Zr2V4Co3C3 [#15]; DFT (r2SCAN); resistivity–mean free path product along the worst axis: 58.7 ×10⁻¹⁶ Ω m²
Ni4InSb [#63]; DFT (r2SCAN); calculated band gap: 0.00 eV
BaSrHgSb2 [#36]; hybrid DFT (HSE06); calculated band gap: 0.60 eV
C17H8Br2O3 [C2/c]; hybrid DFT (HSE06); calculated direct gap Eg^dir: 2.92 eV; calculated band gap with SOC: 2.92 eV